Simulation summary

* TiV2TaC4 (space group P2/m): r²SCAN calculated band gap 0.00 eV